Q: What does r2SCAN+rVV10 give for triclinic C30H22N6 (P-1, #2)?
A: The conduction-band effective mass is 20.00 m0.

Task: estimate the r2SCAN+rVV10 result for tetragonal Tl2NbOCl5 (I4mm, #107).
Answer: conduction-band effective mass 1.50 m0